Sn3NiHf5 (P6_3/mcm, No. 193) by DFT-r2SCAN => Sn 5p electron count per atom (filled states) 3.0, occupied Sn 5p band center relative to the Fermi level -2.99 eV